Sc2Cu6Ge (No. 12), +3% uniaxial strain along [100], other dimensions held by MACE-MPA-0 (machine-learned potential) → energy relative to the unstrained structure 6.818 meV/atom, axial stress under uniaxial loading (tensile positive) 4.760 GPa
Mn2Ga5 (No. 127), +1.2% biaxial strain in the (110) plane by MACE-MPA-0 (machine-learned potential) → energy relative to the unstrained structure 2.415 meV/atom, average of the two in-plane principal stresses (tension taken as positive) 2.078 GPa
Co4Ni3Cu (No. 10), +2% uniaxial strain along [010] by SevenNet-l3i5 (machine-learned potential) → energy relative to the unstrained structure 3.380 meV/atom, axial stress under uniaxial loading (tensile positive) 4.788 GPa
ordered PbS0.5Se0.5, 2D form, -1.6% biaxial strain in its plane by r2SCAN meta-GGA → energy relative to the unstrained structure 5.425 meV/atom, average in-plane stress σ2D (+ tensile, − compressive) -1.186 N/m